We ran optB86b-vdW on r2SCAN geometries on Ge on Ru's site in RuTi [Pm-3m] (remark: not checked against measurements) and found that its solution energy of Ge relative to bulk Ge and bulk Ru is 1.11 eV.

We ran DD-PBE0 on HSE06 geometries on Ca on Al's site next to Hf on Al's site in α-Al2O3 [R-3c] (charge +2, spin 1, about C1 symmetry, nucleus: O with 4 Al at 1.87 to 2.20 Å and 1 O at 2.14 Å, with the most spin) and found that its ¹⁷O Fermi contact term is -31.3 MHz, its electron–nuclear dipolar coupling constant T for ¹⁷O (A∥ = A_iso + 2T) is -44.8 MHz, its ¹⁷O quadrupole coupling constant is -9.49 MHz and its atomic spin population (Voronoi partitioning) is 0.545 electrons.

When BP (F-43m) with 3.12% of the B atoms replaced by Ge (1.3×10²¹ cm⁻³) (periodic neutral impurities, r2SCAN lattice of the undoped host, spin-orbit coupling neglected) is calculated with TASK on r2SCAN geometries (remark: not checked against measurements), the host-core-aligned shift of the valence band maximum (VBM) with doping is -0.027 eV, the fraction of spectral weight preserved at the valence band edge is 99 %, the Ge character of the VBM is 1.9 %, the ΔE_C on doping (host-core aligned) is -0.129 eV, the spectral weight retained by the conduction band edge is 97 % and the Ge contribution to the conduction band minimum is 4.6 %.

We ran RPBE on rescaled PBEsol geometries on the (354) facet of Pt (platinum) [Fm-3m, no. 225] (vicinal to (111), no surface reconstruction) (remark: not checked against measurements) and found that its work function is 5.37 eV. As measured, Pt (Fm-3m) has a work function of 5.22 eV (photoelectric).

When Sn on Al's site at the threading mixed (a+c) dislocation in AlN [P63mc] (Burgers vector 1/3⟨11-23⟩, line along [0001], glide plane (1-100), lowest core structure found, one defect per 10.0 Å of line) is calculated with HSE06 on r2SCAN geometries (remark: the same calculation in r2SCAN missed its lab check in Si; may not be converged with the cell's size), the segregation energy to the dislocation with E_F at VBM + 1.35 eV, sign chosen so that positive means attraction is 1.02 eV and the segregation energy to the dislocation with E_F at VBM + 4.15 eV, sign chosen so that positive means attraction is 3.91 eV.

We ran rev-vdW-DF2 on outward hopping of atomic P at the Mo(111) facet (1.9 P atoms/nm², from the most stable site 2.15–4.3 Å below the surface to the most stable surface site) (remark: not checked against measurements; run without spin, though it may be magnetic; metastable, as a structure with a displaced host atom lies over 1 eV lower; the saddle leads to a state with a displaced host atom; not the effective barrier, as the route passes a lower minimum that would trap the atom) and found that its transition-state energy relative to the initial state, excluding zero-point energy is 0.11 eV.

When monoclinic β-Ga2O3 (C2/m) with 4.17% of the Ga atoms replaced by V (1.6×10²¹ cm⁻³) (r2SCAN cell dimensions of the dopant-free crystal, periodic neutral dopants on 6-coordinate sites with O ligands, local point group m, spin-orbit effects excluded) is calculated with LAK on r2SCAN geometries (remark: not checked against measurements), the mean energy of the lowest minority-spin V d level in the conduction band above the valence band edge is 4.93 eV, the bottom of the lowest V d level in the minority-spin channel of the conduction band, relative to the valence band maximum is 4.75 eV, the upper edge of the lowest minority-spin V d band in the conduction band, above the VBM is 5.15 eV, the occupancy of the lowest V d level in the conduction band, minority spin is 0.0 % and the share on V of the lowest minority-spin V d level in the conduction band is 81 %.

When the O_i–Al_Ga pair in InGaZnO4 (indium gallium zinc oxide) [P2/m, no. 10] (ordered-cation model, N↑ − N↓ equivalent to 1 μB at q = -1 and 0 μB at q = -2, q = -2 not in its lowest-energy configuration but a metastable one) is calculated with HISS + one-dimensional multiphonon theory with HSE06 coupling (remark: one charge is never the lowest (negative U); the pair isn't bound at some charges; one vibration describes it poorly; from an extrapolated curve; other routes probably dominate; such values missed their lab check badly, and real capture can be far faster), the direct MPE hole capture cross section at 300 K (initial charge -2) is 3.2e-20 cm².

We ran HSE06 ΔSCF on r2SCAN+rVV10 geometries on an O atom (bonded to 2 Si of the surface; one of 2 alike) of reacted RuO4 (split into HORu (with H from the slab, on C) and 3 × O (on Si)) on Si(111) surface with each topmost Si atom capped by one CH3 (coverage 0.87 × 10¹⁴ cm⁻²) (remark: its lab check passed, but had no case like this; other products may be lower) and found that its O 1s BE (vs. E_vac of the adsorbate-free surface, one-point calibration to experiment) is 534.90 eV.

When AlH(CH3) adsorbed on Al/Sc-terminated Al3Sc(111) precovered with 2.5 (MeCp) per nm² (supercell area of 2.03 nm²) is calculated with optB88-vdW//rev-vdW-DF2 (remark: the same calculation in rev-vdW-DF2 missed its lab check on clean surfaces; the surface itself rearranges; may include a further rebuilding of the surface), the formation energy using bulk aluminum and the gas-phase CH4 molecule as references is -0.30 eV.

When the La_Hf–Al_Hf pair in monoclinic hafnium dioxide [P21/c, no. 14] (charge -2, atom: O with 1 Al at 1.83 Å, 1 Hf at 2.06 Å and 1 La at 2.30 Å, 1.8 Å from the defect) is calculated with r²SCAN, the QTAIM atomic charge of O in the ground state is -1.43 e and the change in O Bader charge relative to the perfect crystal is -0.14 e.

When the band of the symmetric Ru-C stretch of CH3 bonded to three Ru (one mode per cell) at the reacting site after the step SiMe3* → SiMe2* + Me* (earlier: SiMe3(NMe2) dissociates at its bond to NMe2) on clean Ru(0001) (1.0 nm² surface cell) is calculated with r2SCAN+rVV10 (remark: such values missed their lab check in r2SCAN+rVV10; the product may have lower forms), the harmonic frequency is 400 cm^-1.

When Rh grown on Rh(100) by thermal MeCpRh(CHD)/O3 ALD (doses: 10 Pa for 2 s then 100 Pa for 10 s, with 5 s purges, chd: 1,3-cyclohexadiene) is calculated with a mean-field microkinetic model on rev-vdW-DF2 (worse than guessing on published processes) (remark: this model missed its lab check; the model has no sink for the precursor's carbon, so any that stays limits growth; saturation is unsure, as dense layers rebuild the surface; self-limited growth), the net Rh atom uptake per ALD cycle at 200 °C is 2.8 atoms/nm², the net Rh atom uptake per ALD cycle at 300 °C is 2.9 atoms/nm² and the net Rh atom uptake per ALD cycle at 400 °C is 2.3 atoms/nm².

We ran r2SCAN ΔSCF on r2SCAN+rVV10 geometries on a Mo atom (bonded to 6 C, and to Ga of the surface) of intact adsorbed Mo(CO)6 on clean GaN(10-10) surface (coverage 1.01 × 10¹⁴ cm⁻²) (remark: its lab check passed, but had no case like this; its calibration, in a metal, may not carry over; less sure for a transition metal in a compound) and found that its Mo 3d5/2 BE (vs. E_vac of the adsorbate-free surface, one-point calibration to experiment) is 233.96 eV.

We ran RPBE//rev-vdW-DF2 on the reaction Ta(N(CH3)2)4(NH3)* → Ta(N(CH3)2)4(NH2)* + H* on N-terminated ε-TaN(10-11) and found that its transition-state energy relative to the adsorbed reactant is 0.42 eV.

When Ru(C2H5)F4 adsorbed on RuAl(110) exposing both Al and Ru atoms is calculated with rev-vdW-DF2 (remark: some starts fell apart, so it may be short-lived), the shortest bond from adsorbate Ru to surface Ru is 2.40 Å, the shortest Ru-Al distance (adsorbate Ru, surface Al) is 3.10 Å, the shortest F-Al distance (adsorbate F, surface Al) is 1.82 Å, the internal Ru-C bond length of the adsorbate is 2.08 Å, the adsorbate C–C bond length is 1.51 Å and the longest Ru–F bond in the adsorbed species is 2.16 Å.

We ran HSE06 on r2SCAN geometries on a Zn atom (bonded to 5 O; to 4 O without the defect; 3.95 Å from the defect) at interstitial H (charge -1; as H on metal; nearest metals Zn at 1.6 Å, Zn at 1.8 Å, Zn at 2.7 Å, Zn at 3.0 Å and Ga at 3.1 Å) in amorphous multicomponent oxide with In, Ga and Zn cations in a mole ratio of 1:1:4 (remark: such values missed their lab check; a learned potential made the glass; usually not the lowest form at this charge) and found that its zinc-67 quadrupolar coupling C_Q is 16.3 MHz.

We ran TASK on r2SCAN geometries on α-Ga2O3 (R-3c) with F on 4.17% of the O sites (2.6×10²¹ cm⁻³) (periodic array of neutral dopants, at the undoped r2SCAN lattice, no spin-orbit coupling) (remark: not checked against measurements) and found that its no. of mobile electrons per dopant atom is 1.

We ran HSE06 ΔSCF on r2SCAN+rVV10 geometries on a C atom (bonded to H and 2 O, and to O of the surface) of intact adsorbed HCOOH on bixbyite-phase In2O3(111) after hydroxylation, with 3.4 OH/nm² in bridging positions (coverage 0.56 × 10¹⁴ cm⁻²) (remark: at best metastable, as a reacted form is lower) and found that its C 1s BE (vs. E_vac of the adsorbate-free surface, one-point calibration to experiment) is 293.00 eV.

We ran r2SCAN+rVV10//rev-vdW-DF2 on the reaction Mo(N(CH3)2)4* → Mo(CH3NCH2)(N(CH3)2)3* + H* on Si-terminated tetragonal MoSi2(112) (remark: the same calculation in rev-vdW-DF2 missed its lab check) and found that its energy of the activated complex relative to the reactant in the gas phase is -2.22 eV.

When the gas-phase dissociation Mg(EtCp)F⁻ → MgF + EtCp⁻ is calculated with ωB97M-V//ωB97X-D3(BJ) (remark: not checked against measurements), the fragmentation energy at 0 K is 1.93 eV.

When the gas-phase dissociative electron attachment e⁻ + Hf(iPr)Cl3 → HfCl3 + iPr⁻ is calculated with CCSD(T)//ωB97X-D3(BJ) (remark: not checked against measurements), the thermodynamic threshold (T = 0 K) is 3.27 eV.

We ran detailed balance with unit sticking on RPBE//rev-vdW-DF2 on Al(C2H5)2F adsorbed on Al-terminated NiAl(100) (remark: the same calculation in rev-vdW-DF2 missed its lab check on binding energies; some starts fell apart, so it may be short-lived) and found that its log10 k_des (s⁻¹) at 200 °C is 7.6, its log10 k_des (s⁻¹) at 300 °C is 9.4 and its log10 k_des (s⁻¹) at 400 °C is 10.7.

We ran r2SCAN+rVV10 on Sn(NMe2)4 adsorbed on Ge(100)-(2×1), with one H on each dimer atom (coverage 0.78 per nm², reacted: SnC8H25N4 (with H from the surface, on Ge)) (remark: not checked against measurements; other products may be lower) and found that its ΔE_ads, reactive, from the gas phase (exothermic < 0) is -1.56 eV.

When an O atom (neighbours Ga at 1.81 Å (which has 4 O), Zn at 2.05 Å (5 O), In at 2.38 Å (6 O)) in amorphous multicomponent oxide with In, Ga and Zn cations in a mole ratio of 3:2:1 (pristine, quenched model 2, 1 eV broadening, energies calibrated against the measured ZnO peak) is calculated with LAK with a full core hole on r2SCAN geometries (remark: such values missed their lab check; a learned potential made the glass), the O K-edge XANES onset energy at σ = 0.25 Mb is 531.46 eV, the O K-edge XAS intensity-weighted average energy (IWAE, 528–548 eV) is 538.15 eV, the oxygen K-edge absorption peak energy (1st of 2 peaks) is 534.5 eV and the O K-edge NEXAFS peak energy (2nd peak out of 2) is 545.7 eV.

When vacancy-mediated Ga diffusion in AlOs [Pm-3m, no. 221] (on the Al sublattice, in a pair with one Al vacancy) is calculated with optB86b-vdW on r2SCAN geometries (remark: not checked against measurements; an upper bound; activation energies built on it missed their lab check), the 3D migration barrier is 3.59 eV and the highest transition-state energy among the impurity hops, referenced to the ground-state impurity–vacancy complex is 3.09 eV.

When a regular Si-N bond near the interface of nitrided SiO2 on the polar faces of 4H-SiC (1.2 Å into the 4H-SiC from interface 2, the C face, (000-1), of 4H-SiC against nitrided SiO2, total charge 0, reaction: among the atoms of Si-N + H2O, a step that breaks O-H and forms N-H and Si-O) is calculated with r2SCAN+rVV10 (remark: one path at one site in one model; not checked against measurements), the initial-state energy on the reaction path, measured from the bare neutral site and isolated H2O is 0.67 eV and the energy of the final state with respect to the neutral site plus free H2O is 0.83 eV.

When the aqueous cleavage of the Zr-O bond of ZrF3-OSi(OH)3 (a cluster model of a silicate of Zr) by HF2⁻ (3 further explicit waters, etchant at 1 mol/L, a path on which the metal first binds the new group) is calculated with B3LYP-D4/C-PCM (remark: this method missed its lab check; the metal has fewer neighbors than in many solids, so may react far more easily than its film; the metal may hold too few waters; ωB97M-V's barriers on metals are below measured ones; forms with a further bridge, which can be much lower, were left out), the Gibbs free energy at 25 °C of the upper point relative to the lower point (points taken from the ωB97M-V barrier) is 49.2 kJ/mol.

We ran HSE06-D3(BJ)//r2SCAN+rVV10 on the etch step F2(g) → F (on a further H) + F (on the site's neighbour Si), with the surface's C-Si and C-H parted, which frees HF (the first reaction of F2 near the C-Si back bond of (*Si)3CH) on hydrogen-terminated 4H-SiC(000-1) with one C-H bond per top-layer C atom (cell area 0.98 nm²) (remark: not checked against measurements; on the hexagonally stacked one of this polytype's two terraces; the path was followed in a higher electronic state) and found that its ΔE (separated reactants → product) is -2.85 eV.

When the gas-phase dissociative electron attachment e⁻ + TePhCl → TeCl⁻ + Ph is calculated with r2SCAN-D4//ωB97X-D3(BJ) (remark: not checked against measurements), the thermodynamic threshold (T = 0 K) is 0.25 eV.

When the V_O–Mg_Ti pair in rutile titania (charge -1, spin 1/2, about C1 symmetry, nucleus: Ti with 6 O at 1.97 to 2.05 Å, with the most spin) is calculated with HSE, the atomic spin population (Voronoi partitioning) is 0.754 electrons, the PAW-sphere s spin population of the atom is 0.007 electrons, the N_p↑ − N_p↓ in the atom's PAW sphere is 0.006 electrons and the d-orbital spin population in the atom's PAW sphere is 0.731 electrons.

We ran HSE06-D3(BJ) on r2SCAN+rVV10 geometries on a bilayer of HfSSe (S-Hf-Se from the bottom) in AbC CaB stacking (sites lettered from the bottom, anions in capitals) (remark: not checked against measurements) and found that its potential step (top vacuum minus bottom vacuum) is -85.5 mV.